formula & symmetry & case & functional & remark & result \\
\hline
aqueous cleavage of the Sn-O bond of Sn(OH)3-OIn(OH)2(H2O) (a cluster model of an oxide of In, Ga, Zn or Sn, such as IGZO or ITO) by water & - & hydrolysis in pure H₂O, 3 explicit waters in addition to the reactants & ωB97M-V/C-PCM//B3LYP-D4 & this method missed its lab check; includes the metal's uptake of water; the metal may hold too few waters; forms with a further bridge, which can be much lower, were left out & ΔG(separated reactants → reactant complex) at 25 °C -106.2 kJ mol⁻¹; Gibbs free energy of activation for Sn–O bond cleavage at 25 °C relative to the separated reactants -48.9 kJ mol⁻¹; ΔG(separated reactants → product complex) at 25 °C -50.8 kJ mol⁻¹ \\
TaC/GaN/TaC stack in short circuit ((0001)-oriented wurtzite film, Ta-terminated (111) electrodes) & - & 8 cation planes thick, rock-salt TaC strained to fit the film, single domain, planes counted from the interface that the polarization points away from & r2SCAN+rVV10 & not checked against measurements; an interface reacted & DOS at the Fermi level in cation layer 7 0.065 per eV per cation; DOS at the Fermi level in cation layer 8 0.17 per eV per cation \\
clean Si(001)-2x1 & - & reaction SbH3(g) → SbH2* + H* (dissociative adsorption) at neighbouring atoms of two dimers in one row (bare Ge and bare Ge), surface cell area 2.36 nm² & r2SCAN+rVV10 & - & Sb-Ge bond length of the newly formed bond in the product 2.64 angstrom; H-Ge bond length of the newly formed bond in the product 1.53 angstrom \\
oxidation of the Ge-Sn bond in the GeSn cluster model GeF$_{3}$-SnH$_{3}$ by aqueous peracetic acid & - & multistep oxidation in 1 M etchant with 3 extra explicit solvent waters & LC-ωPBE-D3(BJ)/SMD//B3LYP-D4 & this method missed its lab check & ΔG(separated reactants → reactant complex) at 25 °C 30.0 kJ mol⁻¹; ΔG for forming the first intermediate from the separated reactants at 25 °C, prior to bond cleavage 30.4 kJ mol⁻¹; Gibbs energy of the second transition state relative to the separated reactants (Sn-O forms, Ge-Sn breaks and H transfer, 25 °C) 77.6 kJ/mol; second-intermediate free energy ΔG measured from the separate reactants at 25 °C (bond ruptured, nothing bound in its place) 41.9 kJ mol⁻¹; TS3 free energy referenced to the free reactants (H transfer, 25 °C) 70.2 kJ mol⁻¹; Gibbs energy of the third intermediate relative to the separated reactants (with the bond broken and nothing in its place, 25 °C) 35.0 kJ/mol \\
Y-substituted polar orthorhombic HfO$_{2}$ with Y on 6.25% of cation sites and 1.56% of the O sites vacant to compensate it & - & (001) film, equibiaxial strain 0%, one SQS realization, cell contents Hf$_{30}$Y$_{2}$O$_{63}$ & r2SCAN+rVV10 & not checked against measurements & cell parameter a 5.245 angstrom; b 5.034 angstrom; lattice parameter c 5.073 angstrom \\
β-Si$_{3}$N$_{4}$ & P6$_{3}$/m & point defect $\mathrm{Ir_{Si}}$, M$_{tot}$ = 1 μ_B at q = -4, M$_{tot}$ = 0 μ_B at q = -5 & HISS & an unsure charge correction; such values missed their lab check & energy released on relaxing charge state -4 from the equilibrium geometry of charge state -5 to its own 0.81 eV; HR factor, q = -4, starting at the q = -5 geometry 18; effective vibrational quantum ħΩ at charge -4 along the generalized coordinate Q between charge states -4 and -5 37 meV; energy released on relaxing charge state -5 from the equilibrium geometry of charge state -4 to its own 0.87 eV; HR factor, q = -5, starting at the q = -4 geometry 18; effective vibrational quantum ħΩ at charge -5 along the generalized coordinate Q between charge states -4 and -5 40 meV \\
cleavage of BH* to B* + H* on Mo(110) with a preadsorbed F adlayer of areal density 10.7 nm⁻² & - & 1.12 nm² surface supercell & optB88-vdW//rev-vdW-DF2 & the same calculation in rev-vdW-DF2 missed its lab check on clean surfaces' barriers; the layer rearranges into a higher form than its reference, and a lower one may exist; the layer has a lower arrangement that the search missed; the barrier may be too high, as the path starts above the reactants' lowest state & intrinsic activation energy of the surface step, from the adsorbed reactant 0.78 eV \\
Ca-doped, O-deficient tetragonal HfO$_{2}$ (P42/nmc) with Ca on 6.25% of cation sites and compensating vacancies on 3.12% of O sites & - & epitaxially strained to the (001) plane of the polar phase at -2% biaxial strain, in its own lowest-energy orientation, single Hf$_{30}$Ca$_{2}$O$_{62}$ SQS & DFT (PBEsol) & the same calculation in r2SCAN+rVV10 missed its lab check; the tetragonal cell is distorted, and is tetragonal only on average & average clamped static dielectric constant 25.9; out-of-plane static permittivity at fixed strain, fourfold axis in plane 27.9; lowest principal static dielectric constant at constant strain 24.0; intermediate principal value of the clamped static dielectric tensor 24.5; largest principal low-frequency dielectric constant, clamped (fixed strain) 29.0 \\